DFT results

We ran HSE06+D3(BJ) on ordered Ge0.5Si0.5O2 (No. 20) and found that its calculated band gap is 6.3 eV.

We ran GGA-PBEsol on the yttrium scandium indium nitride YSc2InN4 (No. 166) (uniaxial strain ε = -2.4% along [0001]) and found that its calculated band gap is 0.7 eV.